Task: estimate the r2SCAN+rVV10 result for single Mo atom on freestanding 1T-HfSe2 monolayer with two Se vacancies at nearest sites on opposite faces (remark: this method missed its lab check; the empty opening is metastable).
Answer: most favorable site energy measured from bulk molybdenum 2.12 eV and energy at the most stable site relative to an adatom on the pristine sheet -1.14 eV